Calculated properties

HSE06 + SOC predicts that InAs/Al0.625Ga0.375Sb on AlSb(001) has a conduction-band offset (Al0.625Ga0.375Sb minus InAs) of 1.39 eV, a valence-band offset (InAs minus Al0.625Ga0.375Sb) of -0.277 eV, a calculated E_g(InAs) of 0.175 eV and a calculated E_g(Al0.625Ga0.375Sb) of 1.29 eV. r²SCAN+rVV10 gives monolayer Bi2Se3 on Ru(10-10) (remark: the sheet didn't stay whole) a work per unit area to rigidly separate the interface of 4.24 J m⁻², a vertical separation d_z at the interface of 1.67 Å, a contact work function of 4.88 eV and a VL shift on addition of the two-dimensional layer of 0.271 eV. r²SCAN+rVV10 gives an orthorhombic AlTaO4(010)/monoclinic In2Ge2O7(010) junction a work of separation of 1.58 J m⁻², a shortest nearest-neighbour distance across the interface of 1.81 Å and an interface dipole potential of 0.119 eV. r²SCAN+rVV10 predicts that a D03 Fe3Si(110)/tetragonal Ti5Se4(100) junction has a work of separation of 1.50 J m⁻², a shortest nearest-neighbour distance across the interface of 2.32 Å and a work function of Fe3Si minus that of Ti5Se4 of 1.33 eV. r²SCAN+rVV10 with HSE06 band edges predicts that the In(001)/ML MoS2 contact (remark: this method failed a lab check: a barrier's change between two contacts, against spectra) has a Schottky barrier height for electrons of 0.357 eV and a Schottky barrier height for holes of 1.72 eV. a dielectric-dependent hybrid + SOC gives the Bi0.5Y0.5ScO3/KTaO3 heterojunction grown on KNbO3(001) (remark: this method failed a lab check: barrier for electrons) a conduction-band offset (KTaO3 minus Bi0.5Y0.5ScO3) of -1.38 eV. r²SCAN+rVV10 gives a tetragonal SrTiN2(001)/cubic ZrOS(100) junction a work of separation of 2.17 J m⁻², a shortest nearest-neighbour distance across the interface of 2.07 Å and an interface dipole potential of -1.58 eV. r2SCAN meta-GGA predicts that Fe4MnTi [No. 216] has a largest local moment of 3.64 μB, a J_s of 1.71 T, an abs((N_↑ − N_↓)/(N_↑ + N_↓)) at E_F of 69 % and an energetic preference for ferromagnetism over the lowest-lying alternative ordering of 137 meV per magnetic atom. r²SCAN+rVV10 with HSE06 band edges gives chalcopyrite CuInTe2(001) with a cubic KCl(100) overlayer a valence-band offset (KCl minus CuInTe2) of -1.96 eV and a conduction-band offset (KCl minus CuInTe2) of 3.81 eV. r2SCAN meta-GGA gives TlAgCa [No. 187] a net magnetization of 0.00 μB/atom. r²SCAN+rVV10 with HSE06 band edges predicts that tetragonal CdSnP2(100) with a tetragonal AgAlS2(101) overlayer has a valence-band offset (AgAlS2 minus CdSnP2) of -0.884 eV and a conduction-band offset (AgAlS2 minus CdSnP2) of 1.11 eV. r²SCAN+rVV10 gives a tetragonal Ni2B(110)/cubic VN(100) junction a work of separation of 2.77 J m⁻², a shortest nearest-neighbour distance across the interface of 1.89 Å and a work function of Ni2B minus that of VN of 1.07 eV. r²SCAN+rVV10 with HSE06 band edges predicts that orthorhombic Bi2TeO6(010) with an orthorhombic K2Se3(010) overlayer has a valence-band offset (K2Se3 minus Bi2TeO6) of 1.44 eV and a conduction-band offset (K2Se3 minus Bi2TeO6) of -0.0448 eV. r²SCAN+rVV10 predicts that Pm-3m MgPd(100) on P63mc CdS(11-20) has a shortest nearest-neighbour distance across the interface of 2.40 Å and an interface dipole potential of -0.248 eV. r²SCAN+rVV10 gives a hexagonal WN(10-12)/B2 PrMg(100) junction a work of separation of 2.80 J m⁻², a shortest nearest-neighbour distance across the interface of 2.74 Å and a work function of WN minus that of PrMg of 1.94 eV. r²SCAN+rVV10 predicts that a tetragonal SrNb4O6(001)/fcc Cu(100) junction, lattice match 3 has a work of separation of 1.37 J m⁻², a shortest nearest-neighbour distance across the interface of 2.87 Å and a work function of SrNb4O6 minus that of Cu of -2.39 eV. r²SCAN+rVV10 with HSE06 band edges predicts that Fm-3m Pd(100) on P21/c TaON(111) (remark: this method failed a lab check: a barrier's change between two metals on one substrate) has a Schottky barrier height for electrons of 0.797 eV and a Schottky barrier height for holes of 2.28 eV. r²SCAN+rVV10 with HSE06 band edges gives R-3m SnSb2Te4(0001) on P63mc CdS(11-20) a valence-band offset (SnSb2Te4 minus CdS) of 1.65 eV and a conduction-band offset (SnSb2Te4 minus CdS) of -0.322 eV. r²SCAN+rVV10 with HSE06 band edges predicts that layered antiperovskite Na4OI2(001) with a γ-AgI(100) overlayer has a valence-band offset (AgI minus Na4OI2) of -0.0991 eV and a conduction-band offset (AgI minus Na4OI2) of -1.55 eV. r²SCAN+rVV10 gives a cubic Li2Se(110)/half-Heusler LiAlGe(110) junction a work of separation of 1.24 J m⁻², a shortest nearest-neighbour distance across the interface of 2.54 Å and an interface dipole potential of -1.11 eV. r²SCAN+rVV10 predicts that an orthorhombic NbB(111)/monoclinic NbSb2(20-1) junction has a work of separation of 2.20 J m⁻², a shortest nearest-neighbour distance across the interface of 2.42 Å and a work function of NbB minus that of NbSb2 of -0.617 eV. r²SCAN+rVV10 with HSE06 band edges predicts that Pm-3m PdCu3(100) on Pnma SrH2(100) (remark: this method failed a lab check: a barrier's change between two metals on one substrate) has a Schottky barrier height for electrons of 1.67 eV and a Schottky barrier height for holes of 2.54 eV. r²SCAN+rVV10 gives a fcc Au(111)/monoclinic NiPS3(001) junction a shortest nearest-neighbour distance across the interface of 2.97 Å and an interface dipole potential of 0.377 eV. r²SCAN+rVV10 with HSE06 band edges gives tetragonal Ba2TiSi2O8(100) with a hexagonal BN(0001) overlayer a valence-band offset (BN minus Ba2TiSi2O8) of 2.53 eV and a conduction-band offset (BN minus Ba2TiSi2O8) of 2.19 eV. r²SCAN+rVV10 gives a trigonal SrMg2Sb2(0001)/rhombohedral Al2O3(0001) junction a work of separation of 2.18 J m⁻², a shortest nearest-neighbour distance across the interface of 2.23 Å and an interface dipole potential of 0.972 eV. r2SCAN meta-GGA predicts that the (11-20) surface of MnNi3Ge2 [P63/mmc] has a specific surface energy of 1.43 J m⁻². r²SCAN+rVV10 gives a cubic SrTl(111)/palmierite-type Ba3P2O8(0001) junction (remark: this method failed a lab check: work of separation) a work of separation of 0.774 J m⁻². r²SCAN+rVV10 with HSE06 band edges gives cubic GaN(100) with a cubic NaF(100) overlayer a valence-band offset (NaF minus GaN) of -5.37 eV and a conduction-band offset (NaF minus GaN) of 0.462 eV. r²SCAN+rVV10 with HSE06 band edges predicts that a fcc Pt(111) contact on tetragonal AgYTe2(100), lattice match 3 (remark: this method failed a lab check: a barrier's change between two metals on one substrate) has a Schottky barrier height for electrons of 0.962 eV and a Schottky barrier height for holes of 0.475 eV. r²SCAN, without spin-orbit coupling, over all directions gives ordered Mg0.5Hg0.5SnP2 [No. 82] an electron band mass of 0.10 m₀. r²SCAN+rVV10 predicts that Ta(110) in contact with ZrO2(210) (polar orthorhombic hafnia structure) has a film–substrate separation of 1.37 Å. r²SCAN+rVV10 with HSE06 band edges gives Fm-3m Co2MnGe(100) on P4/nmm PbClF(001) (remark: this method failed a lab check: a barrier's change between two metals on one substrate) a Schottky barrier height for electrons of 0.376 eV and a Schottky barrier height for holes of 3.91 eV.